## orthorhombic Cu6ZnIn (Pmm2)
r²SCAN results
calculated density: 9.06 g/cc
decomposition energy ΔEd (compound minus competing phases): 28 meV atom⁻¹
cohesive energy Ec: 3.43 eV per atom
density of states at the Fermi level: 0.28 per eV per atom

## BaNbO2N (P4/mmm)
r²SCAN+rVV10 results
calculated density: 6.65 g/cc
decomposition energy ΔEd (compound minus competing phases): 81 meV atom⁻¹
cohesive energy Ec: 6.43 eV per atom

## monoclinic CaMg3Si4O12 (C2)
r²SCAN+rVV10 results
calculated density: 3.24 g/cc
decomposition energy ΔEd (compound minus competing phases): 17 meV atom⁻¹
cohesive energy Ec: 6.22 eV per atom

## monoclinic CoNiSb6 (C2/m)
r²SCAN results
calculated density: 7.42 g/cc
decomposition energy ΔEd (compound minus competing phases): 16 meV atom⁻¹
cohesive energy Ec: 3.21 eV per atom
density of states at the Fermi level: 0.40 per eV per atom

## Li3Ga2 (R-3m)
r²SCAN+rVV10 results
calculated density: 3.61 g/cc
decomposition energy ΔEd (compound minus competing phases): -5 meV atom⁻¹
cohesive energy Ec: 2.53 eV per atom
density of states at the Fermi level: 0.18 per eV per atom

## triclinic Bi7CoSb24Se48 (P1)
r²SCAN+rVV10 results
calculated density: 6.04 g/cc
decomposition energy ΔEd (compound minus competing phases): 40 meV atom⁻¹
cohesive energy Ec: 3.03 eV per atom
density of states at the Fermi level: 0.15 per eV per atom

## hexagonal SmLu3 (P6_3/mmc)
r²SCAN results
calculated density: 9.13 g/cc
density of states at the Fermi level: 1.10 per eV per atom

## AlAs3O6 (Cmc21)
r²SCAN+rVV10 results
calculated density: 4.02 g/cc
decomposition energy ΔEd (compound minus competing phases): 220 meV atom⁻¹
cohesive energy Ec: 4.60 eV per atom

## tetragonal Hf4TaN4 (I4/m)
r²SCAN results
calculated density: 14.06 g/cc
decomposition energy ΔEd (compound minus competing phases): 77 meV atom⁻¹
cohesive energy Ec: 7.52 eV per atom
density of states at the Fermi level: 0.27 per eV per atom

## triclinic Cs2Ni(NO3)4 (P-1)
r²SCAN+rVV10 results
calculated density: 3.34 g/cc
decomposition energy ΔEd (compound minus competing phases): -4 meV atom⁻¹
cohesive energy Ec: 4.01 eV per atom

## rhombohedral Ba2SrTeO6 (R-3)
r²SCAN results
calculated density: 6.13 g/cc
decomposition energy ΔEd (compound minus competing phases): -45 meV atom⁻¹
cohesive energy Ec: 5.08 eV per atom

## hexagonal Al5C3N (P6_3mc)
r²SCAN+rVV10 results
calculated density: 3.03 g/cc
decomposition energy ΔEd (compound minus competing phases): 55 meV atom⁻¹
cohesive energy Ec: 5.68 eV per atom
measured: density = 3.039 g/cm³ (X-ray density, X-ray diffraction)

## orthorhombic Y2Os (Pnma)
r²SCAN results
calculated density: 8.47 g/cc
decomposition energy ΔEd (compound minus competing phases): 66 meV atom⁻¹
cohesive energy Ec: 5.65 eV per atom
density of states at the Fermi level: 0.37 per eV per atom

## NaSr7Ag8(AsO4)8 (Cm)
HSE06 results
calculated density: 5.14 g/cc
decomposition energy ΔEd (compound minus competing phases): 30 meV atom⁻¹

## Sr2CuSi2O7 (P-421m)
r²SCAN results
calculated density: 4.05 g/cc
decomposition energy ΔEd (compound minus competing phases): 37 meV atom⁻¹
cohesive energy Ec: 5.88 eV per atom

## monoclinic SrAu11Ge (C2/m)
r²SCAN results
calculated density: 15.37 g/cc
decomposition energy ΔEd (compound minus competing phases): 36 meV atom⁻¹
cohesive energy Ec: 3.49 eV per atom
density of states at the Fermi level: 0.28 per eV per atom

## face-centered cubic Au
r²SCAN results
calculated density: 18.65 g/cc
cohesive energy Ec: 3.42 eV per atom
density of states at the Fermi level: 0.268 per eV per atom
measured: density = 19.3 g/cm³ (pure), cohesive energy = 3.81 eV per atom (0 K)

## orthorhombic La4PdO8 (Cmmm)
r²SCAN+U+rVV10 results
calculated density: 7.13 g/cc
decomposition energy ΔEd (compound minus competing phases): 75 meV atom⁻¹

## monoclinic Hg8Cd3PtTe8S4 (Cm)
r²SCAN+rVV10 results
calculated density: 7.46 g/cc
decomposition energy ΔEd (compound minus competing phases): 124 meV atom⁻¹
cohesive energy Ec: 2.24 eV per atom

## tetragonal Cu3GaS4 (I-42m)
HSE06 results
calculated density: 4.40 g/cc
decomposition energy ΔEd (compound minus competing phases): 85 meV atom⁻¹

## rhombohedral RbHoO2 (R-3m)
r²SCAN results
calculated density: 6.98 g/cc
decomposition energy ΔEd (compound minus competing phases): -110 meV atom⁻¹

## alpha-quartz-type FePO4 (P3121)
r²SCAN+U results
calculated density: 3.01 g/cc
decomposition energy ΔEd (compound minus competing phases): 16 meV atom⁻¹
measured: density = 3.02 g/cm³ (α, trigonal)

## monoclinic Nb2MoO6 (P2_1/c)
r²SCAN+rVV10 results
calculated density: 6.11 g/cc
decomposition energy ΔEd (compound minus competing phases): 34 meV atom⁻¹
cohesive energy Ec: 6.68 eV per atom
density of states at the Fermi level: 0.07 per eV per atom

## hexagonal LaGa2 (P6/mmm)
r²SCAN results
calculated density: 6.44 g/cc
decomposition energy ΔEd (compound minus competing phases): -73 meV atom⁻¹
cohesive energy Ec: 4.02 eV per atom
density of states at the Fermi level: 0.45 per eV per atom